Task: estimate the HSE06 on r2SCAN geometries result for an In atom (neighbours O at 2.09, 2.12, 2.13, 2.16 and 2.26 Å; H at 2.34 Å; nearest metal Ga at 3.02 Å; 2.34 Å from the defect) at an O vacancy holding one H (charge 0; as H on metal; the missing O was bonded to 2 In, 1 Ga and 1 Zn; nearest metals Ga at 1.8 Å, In at 2.0 Å, In at 2.5 Å, Zn at 2.6 Å and In at 3.2 Å) in low-density a-InGaZnO₄ (ρ = 5.53 g/cm³) (remark: a learned potential made the glass; this form is never the stable one in HSE06).
Answer: local s spin magnetization inside the PAW sphere 0.002 electrons, p component of the local spin magnetization in the PAW sphere 0.002 electrons and d-orbital spin population in the atom's PAW sphere 0.002 electrons